First-principles data

Compound & Symmetry & Case & Functional & Remark & Result \\
\hline
CCs$_{2}$GeS & P$\bar{6}$m2 & (11$\bar{2}$0) surface plane, film thickness 7.1 Å & PBE & doubtful: it includes the strain energy of another functional's geometry & surface energy γ -0.59 J/m^2 \\
ordered Sn$_{0.5}$Ge$_{0.5}$ & P3m1 & (11$\bar{2}$0) surface plane, H-passivated thin film, t = 6.5 Å & PBEsol & - & slab thickness between the outermost non-H nuclei 4.630 Å; minimum pair distance r$_{min}$ (H atoms omitted) 2.452 Å \\
CuAlSe2 & Amm2 & sheet, 2 layers & LDA+SOC & doubtful & vacuum work function 4.72 eV \\
CaMo$_{2}$O$_{8}$Pb & I$\bar{4}$ & point defect V$_{Mo}$[0] (site 2 of 2), 24-atom simulation cell & r2SCAN & - & mean radial displacement of the defect's first coordination shell (positive outward) 0.484 Å; maximum displacement of a host atom from its unrelaxed position 0.711 Å \\